Computed values

When CsLa2Ir2Si7 (Cmcm) is calculated with DFT-r2SCAN, the enthalpy of formation is -0.7 eV per atom.